amorphous In-Ga-Zn oxide (In:Ga:Zn = 5:1:3), O atom (bonded to 3 In and 1 Zn at 2.03 to 2.27 Å), defect-free, quenched sample 2
functional: HSE06 on r2SCAN geometries
remark: such values missed their lab check; a learned potential made the glass
quadrupole coupling C_Q of ¹⁷O: 4.00 MHz

an extra Ru atom in amorphous Cu50Zr50, relaxed from the largest voids, mean over sites
functional: r²SCAN
remark: a learned potential made the glass
Bader charge of Ru (at the easiest hop's saddle): -1.62 e
Bader volume of Ru (at the easiest hop's saddle): 22.8 Å³
magnetic moment of Ru (at the easiest hop's saddle): 0.0 μB
distance from Ru to its nearest atom (at the easiest hop's saddle): 2.49 Å

krypton–palladium neutral-atom pair in isolation, lowest electronic state found, relative to the separate atoms
functional: scalar-relativistic ωB97M-V
remark: not checked against measurements
interaction energy (2.2 Å apart): 0.396 eV
interaction energy (2.4 Å apart): -0.034 eV

adsorbate-free α-Al2O3(0001) surface, reaction HfCl3* → HfCl2* + Cl* (further dissociation; following HfCl4 → HfCl3* + Cl*; the grafted Hf is bonded to three O of the surface), 1.37 nm² cell
functional: transition-state theory on ωB97M-V//r2SCAN+rVV10
remark: not checked against measurements; a lower path may exist
log10 of the rate constant of crossing the barrier in s⁻¹ (from the start of the path, 100 °C): -22.0
log10 of the rate constant of crossing the barrier in s⁻¹ (from the start of the path, 200 °C): -14.7
log10 of the rate constant of crossing the barrier in s⁻¹ (from the start of the path, 300 °C): -9.9
log10 of the rate constant of crossing the barrier in s⁻¹ (from the start of the path, 400 °C): -6.5

bare molybdenum(110), reaction benzotriazole → C6H4N3* + H* (by C-H scission), 1.12 nm² cell
functional: optB88-vdW//r2SCAN+rVV10
remark: r2SCAN+rVV10 missed its lab check on barriers
activation barrier (from the adsorbed state): 0.77 eV
transition-state energy (relative to the separated reactants): -2.72 eV

alpha-quartz silicon dioxide, C-on-Si substitution, net spin 1 μB at charge +1 and 0 μB at charge 0
functional: HISS
remark: one vibration describes it poorly; the carrier changes its orbital on the way; from an extrapolated curve; such barriers missed their lab check, and real ones can be far lower
classical capture barrier from the configuration-coordinate curves (hole capture at charge 0): 0.38 eV
Marcus capture barrier (hole capture at charge 0): 0.18 eV

wurtzite ZnO in P63mc, Bi on Zn's site, charge +1, no free-carrier scattering, 1e20 defects/cm³, averaged over directions
functional: PBEsol (partly with r2SCAN force constants) + T-matrix and Boltzmann transport
remark: the same calculation in r2SCAN missed its lab check on dopants that give free carriers; the defect's scattering is probably a little low
lattice thermal conductivity at 300 K (free paths limited by boundaries to 20 nm): 8.29 W/(m K)
lattice thermal conductivity at 300 K (free paths limited by boundaries to 100 nm): 13.7 W/(m K)
lattice thermal conductivity at 300 K (free paths limited by boundaries to 1000 nm): 18.4 W/(m K)

hydroxylated monoclinic ZrO2(-111), with 4.5 bridging OH per nm², tetrakis(dimethylamido)zirconium adsorbed on a full inhibitor layer of (dimethylamino)trimethylsilane (bound by SiMe3(NMe2) + H* → SiC3H9* + C2H7N; 3.0 per nm²), less one molecule per cell,, 1.33 nm² cell
functional: rev-vdW-DF2//r2SCAN+rVV10
remark: not checked against measurements; includes a rearrangement of the surface
molecular adsorption energy (negative if bound): -0.73 eV

technetium–tellurium neutral-atom pair in isolation, lowest electronic state found, relative to the separate atoms
functional: scalar-relativistic PBE0
remark: not checked against measurements
interaction energy (1.4 Å apart): 48.62 eV
interaction energy (1.5 Å apart): 31.21 eV
interaction energy (1.6 Å apart): 19.18 eV
interaction energy (1.8 Å apart): 6.019 eV
interaction energy (2 Å apart): -0.153 eV
interaction energy (2.2 Å apart): -2.640 eV

α-aluminium fluoride in R-3c, N-on-F substitution
functional: HSE06
emission width at 300 K (hole capture at charge -1): 0.90 eV

the aqueous cleavage of the Si-Br bond of Si(SiH3)3-Br (a cluster model of silicon after a halogen's etch) by water (helped by NH4⁺), 3 further explicit waters, etchant at 1 mol/L, associative path
functional: r2SCAN-D4/SMD//B3LYP-D4
remark: this method missed its lab check
Gibbs energy of the reactant complex relative to the separated reactants (25 °C): 33.2 kJ/mol
Gibbs energy of the first transition state relative to the separated reactants (Si-O forms, 25 °C): 39.0 kJ/mol
Gibbs energy of the intermediate relative to the separated reactants (adduct, 25 °C): 26.0 kJ/mol
Gibbs energy of the second transition state relative to the separated reactants (Si-Br breaks and H transfer, 25 °C): 24.3 kJ/mol
Gibbs energy of the product complex relative to the separated reactants (25 °C): 1.8 kJ/mol

gas-phase reaction SbCl2(SMe) → SbCl2 + SMe
functional: a collision-limit estimate on ωB97M(2)//PBE0-D3(BJ)
remark: not checked against measurements
log10 of an upper bound on the high-pressure rate constant in s⁻¹ (200 °C): -8.8
log10 of an upper bound on the high-pressure rate constant in s⁻¹ (300 °C): -4.1
log10 of an upper bound on the high-pressure rate constant in s⁻¹ (400 °C): -0.7

bare ruthenium(0001), reaction Ru(EtCp)2 → C14H17Ru* + H* (by C-H scission; Ru(EtCp)2 = bis(ethylcyclopentadienyl)ruthenium) at a full inhibitor layer of benzotriazole (bound by benzotriazole → C6H5N3*; 1.9 per nm²), less one molecule per cell,, 1.57 nm² cell
functional: rev-vdW-DF2//r2SCAN+rVV10
remark: not checked against measurements
transition-state energy (relative to the separated reactants): -0.96 eV
activation barrier (from the adsorbed state): 0.10 eV
shift of the transition-state energy by the inhibitor (inhibited less uninhibited surface, each at its best site): 0.88 eV
reaction energy (from the separated reactants to the adsorbed products): -1.67 eV

silicon (Si), pair made of Zn on a lattice site and As on a lattice site, charge +1, spin 1, about C3v symmetry, nucleus: Si with 4 Si at 2.35 to 2.37 Å, 3.86 Å from the atom with the most spin, mean of 6 alike
functional: HSE06
remark: the ground state is unsure; probably depends on the cell's size
net spin on the atom (in its Voronoi cell): 0.037 electrons
net p spin on the atom (in its PAW sphere): 0.014 electrons
net d spin on the atom (in its PAW sphere): 0.003 electrons

amorphous In-Ga-Zn-O (In:Ga:Zn = 10:1:1), O atom (bonded to 4 In; 3.34 Å from the defect) at interstitial H (charge -1; as H on metal; nearest metals In at 1.8 Å, In at 2.1 Å, In at 2.8 Å, In at 2.8 Å and In at 2.8 Å)
functional: r²SCAN
remark: not checked against measurements; a learned potential made the glass; usually not the lowest form at this charge; without the cell's charged background, about 0.2 eV higher per unit of positive charge; with the core hole its sign may differ
initial-state O 1s binding-energy shift (relative to its element's mean in the defect-free film): 0.16 eV
initial-state O 1s binding-energy shift (relative to the same atom without the defect): -0.11 eV

thermal atomic layer deposition of iridium on the Ir(211) surface from CpIr(η4-C4H6) followed by H2O, doses: 10 Pa for 2 s then 100 Pa for 10 s, with 5 s purges
functional: a mean-field microkinetic model on RPBE//rev-vdW-DF2 (worse than guessing on published processes)
remark: this model missed its lab check; every site acts as a step edge in the model; the precursor already loosens a ligand as it lands; the model has no sink for the precursor's carbon, so any that stays limits growth; no sign that the precursor is stable
highest temperature of the ALD window (scanned from 50 to 400 °C): 400 °C

loss of I⁻ from VCl3I on gas-phase electron attachment to leave neutral VCl3
functional: CCSD(T)//ωB97X-D3(BJ)
remark: not checked against measurements; some of this molecule's thresholds have a large triples correction
thermochemical threshold energy at 0 K: -1.08 eV

a-Si3N4 surface bearing 4.3 NH2 groups and 4.3 NH groups per nm², HfCl4 adsorbed, 1.16 nm² cell
functional: transition-state theory on r2SCAN+rVV10
remark: not checked against measurements; one patch of a glass that a learned potential made; the slab has a lower form
Arrhenius activation energy of molecular desorption (250 °C): 1.96 eV
log10 of the prefactor of molecular desorption in s⁻¹ (250 °C): 17.7
log10 of the rate constant of molecular desorption in s⁻¹ (150 °C): -5.6
log10 of the rate constant of molecular desorption in s⁻¹ (250 °C): -1.1
log10 of the rate constant of molecular desorption in s⁻¹ (350 °C): 1.9
log10 of the rate constant of molecular desorption in s⁻¹ (450 °C): 4.0

elementary step AlH(CH3)2I* + TiI3* → Ti(CH3)I3* + AlH(CH3)I* on Al-terminated Al3Ti(110)
functional: harmonic transition-state theory on optB88-vdW//rev-vdW-DF2
remark: the same calculation in rev-vdW-DF2 missed its lab check on barriers; a bond is so stretched that an adsorbate may be little more than its pieces
log10 of the forward rate constant in s⁻¹ (200 °C, per site at unit coverages): 5.1
log10 of the forward rate constant in s⁻¹ (300 °C, per site at unit coverages): 6.2
log10 of the forward rate constant in s⁻¹ (400 °C, per site at unit coverages): 6.9

adlayer of SiH3 on Si-terminated PtSi(011) (axes b < a < c), 1.58 nm² cell
functional: RPBE//rev-vdW-DF2
remark: not checked against measurements; the surface itself rearranges; a forced packing, past saturation
mean formation energy per adsorbate (10.8 per nm², against SiH4(g) and H2(g)): 0.83 eV

gaseous Si(OMe)3(StBu), name: (tert-butanethiolato)trimethoxysilane
functional: ωB97M-V without VV10//ωB97X-D3(BJ)
remark: not checked against measurements
mean static electronic polarizability: 21.2 Å³

O vacancy next to 2 substitutional N on 2 neighboring O sites, near the interface of amorphous HfO2 on amorphous InGaZn4O7, 0.6 Å into the amorphous InGaZn4O7 from interface 1
functional: HSE06
remark: one site in one model; this method missed its lab check
isotropic N-14 hyperfine coupling of the atom with the most spin (charge state +1): 29.8 MHz

gas-phase ligand exchange between WOF4 and Zn(C2H5)2 to form WO(C2H5)F3 and Zn(C2H5)F
functional: transition-state theory with Eckart tunneling on ωB97M-V//ωB97X-D3(BJ) (ωB97X-V for some structures)
remark: not checked against measurements
log10 of the rate constant in cm³ molecule⁻¹ s⁻¹ (100 °C, high-pressure limit): -17.6
log10 of the rate constant in cm³ molecule⁻¹ s⁻¹ (200 °C, high-pressure limit): -17.2
log10 of the rate constant in cm³ molecule⁻¹ s⁻¹ (300 °C, high-pressure limit): -16.9
log10 of the rate constant in cm³ molecule⁻¹ s⁻¹ (400 °C, high-pressure limit): -16.6

Al(N(CH3)3) adsorbed on Al-terminated RuAl(100)
functional: rev-vdW-DF2
net Bader charge on the adsorbate: -0.22 e
work function change on adsorption (one adsorbate per 1.07 nm²): -0.80 eV
highest harmonic wavenumber of the adsorbate: 3027 cm-1